| crystal | symmetry | theory | remark | excess enthalpy over a mechanical mixture of I4/mmm Ba$_{2}$VO$_{4}$ and I4/mmm Pb$_{2}$VO$_{4}$ [meV atom⁻¹] |
|---|---|---|---|---|
| BaPb3V2O8 | Amm2 | PBEsol | doubtful: the cell and its end members may not have kept one structure | -1.827 |